Compound & Symmetry & Method & Remark & Result \\
\hline
orthorhombic BaPtGa$_{2}$ & Cmcm & r2SCAN & - & volume-specific absorption cross-section σ$_{abs}$/V of a small sphere in H₂O (400–700 nm) 24 μm²/μm³; volume-specific absorption cross-section σ$_{abs}$/V of a small sphere in H₂O (700–1350 nm) 6.2 μm²/μm³ \\
cubic Cs$_{6}$MgCl$_{8}$ & Fm-3m & r2SCAN+rVV10 & - & average volume per atom 41 Å^3/atom \\
monoclinic Al$_{2}$Te$_{3}$ & Cc & r2SCAN+rVV10 & - & incompressibility 30 GPa \\
monoclinic Ti$_{2}$PtCu & P2$_{1}$/m & r2SCAN & - & d$_{NN}$(Ti–Cu) 2.65 angstrom; d$_{NN}$(Ti–Pt) 2.66 angstrom \\
hexagonal Ce$_{5}$Sn$_{3}$ & P6$_{3}$/mcm & r2SCAN & - & magnetisation μ$_{0M}$ 0.36 T; spin polarization P at the Fermi energy 95 % \\
tetragonal ScZr$_{2}$As$_{2}$ & P4/mbm & r2SCAN & - & electric field gradient (EFG) V$_{zz}$ at scandium nuclei -3.23 ×10²¹ V/m²; asymmetry parameter of the electric field gradient at Sc 0.00; modulus of the scandium nuclear quadrupole coupling e²Qq/h 17.2 MHz; highest Sc NQR frequency 3.68 MHz; electric field gradient (EFG) V$_{zz}$ at zirconium nuclei -6.27 ×10²¹ V/m²; asymmetry parameter of the electric field gradient at Zr 0.04 \\
tetragonal Y$_{2}$MnCu$_{3}$Ga$_{4}$ & P-4m2 & r2SCAN & - & formation energy per atom -0.5 eV atom⁻¹ \\
hexagonal Ca$_{2}$NbIr$_{3}$ & P6$_{3}$/mmc & r2SCAN & - & electric field gradient (EFG) V$_{zz}$ at calcium nuclei 2.06 ×10²¹ V/m²; asymmetry parameter of the electric field gradient at Ca 0.00; modulus of the calcium nuclear quadrupole coupling e²Qq/h 2.03 MHz; highest Ca NQR frequency 0.435 MHz; electric field gradient (EFG) V$_{zz}$ at niobium nuclei -14.6 ×10²¹ V/m²; asymmetry parameter of the electric field gradient at Nb 0.00 \\
trigonal Y$_{3}$Rh$_{9}$B$_{2}$As & P-3m1 & r2SCAN & - & ε$_{2}$ at 3 eV excluding the intraband (Drude) term 14; ε$_{2}$ at 5 eV excluding the intraband (Drude) term 8.2 \\
SrIn2F6 & C2/c & r2SCAN & elastically unstable & elastic modulus c$_{46}$ -0.2 GPa \\
cubic Ba$_{2}$InTeO$_{6}$ & Fm-3m & r2SCAN & - & elastic shear modulus 77.6 GPa; Young modulus 196 GPa; Poisson ratio 0.26; density ρ 6.85 g/cm³; bulk modulus 137 GPa; elastic anisotropy (universal index) 0.01 \\
hexagonal Ta$_{7}$Fe$_{3}$B$_{8}$ & P6/mmm & r2SCAN & - & net magnetization 0.1 Bohr magnetons per atom \\
triclinic Ti$_{4}$Ta$_{2}$Nb & P-1 & r2SCAN & - & Ti 3d partial density of states at the Fermi level per eV per Ti atom 1.34; Ta 5d partial density of states at the Fermi level per eV per Ta atom 0.99; Nb 4d partial density of states at the Fermi level per eV per Nb atom 1.02 \\
tetragonal MnNi$_{5}$Se & P4/mmm & r2SCAN & - & Drude plasma energy ħΩ_p 2.22 eV; RMS Fermi velocity 2.34 ×10⁵ m/s; λ × ρ$_{0}$ 27.0 ×10⁻¹⁶ Ω m²; lowest Drude plasma frequency 1.63 eV; maximum plasma energy ħω_p 2.46 eV; ρλ along the most favorable axis 21.1 ×10⁻¹⁶ Ω m² \\
tetragonal YAuGa$_{3}$ & I-4m2 & r2SCAN & - & formation energy per atom -0.6 eV atom⁻¹ \\
Y4MgZn2Al & R-3m & r2SCAN & - & average interband dielectric loss factor ε″ over the 800–2500 nm band 14 \\
LaY4Sb5 & Immm & r2SCAN+rVV10 & - & R at λ = 450 nm 38 %; R at λ = 550 nm 39 %; R at λ = 633 nm 39 %; R at λ = 650 nm 39 % \\
trigonal Cs₃LuSb₂O₆ & P3̄m1 & r2SCAN & - & 5p orbital population per Cs atom (occupied states) 5.9; cesium 5p band centre (filled states only, valence band top at zero) -7.45 eV; 5d orbital population per Lu atom (occupied states) 1.3; lutetium 5d band centre (filled states only, valence band top at zero) -3.00 eV; 4f orbital population per Lu atom (occupied states) 14; lutetium 4f band centre (filled states only, valence band top at zero) -2.48 eV \\
Rb3Hg2Cl7 & I4/mmm & r2SCAN+rVV10 & - & formation energy per atom -1.6 eV atom⁻¹ \\
hexagonal HfMnGa & P6$_{3}$/mmc & r2SCAN & - & bulk resistivity times mean free path along the axis where the product is largest 52.5 ×10⁻¹⁶ Ω m² \\
Li2CuCl4 & C2/m & r2SCAN shifted to the HSE06 gap & - & refractive index in the long-wavelength limit 1.80; optical permittivity ε$_{opt}$ 3.25; RI at 589 nm 1.86; long-wavelength birefringence 0.175; birefringence at 589 nm 0.222; V$_{d}$ 15 \\
tetragonal C$_{3}$H$_{6}$N$_{2}$O & I4$_{1}$/a & r2SCAN+rVV10 & - & elastic modulus c$_{16}$ -0.4 GPa \\
Cu2GeS3 & P31m & r2SCAN & - & volume-specific absorption cross-section σ$_{abs}$/V of a small sphere in H₂O (400–700 nm) 11 μm²/μm³; volume-specific absorption cross-section σ$_{abs}$/V of a small sphere in H₂O (700–1350 nm) 4.5 μm²/μm³ \\
monoclinic Ca$_{5}$(BO$_{3}$)$_{3}$F & Cm & r2SCAN shifted to the HSE06 gap & - & index of refraction at 589 nm for light polarized 15° from the c-axis 1.64; refractive index n along [010] at λ = 589 nm 1.67; refractive index n at 26° from [100] (λ = 589 nm) 1.68 \\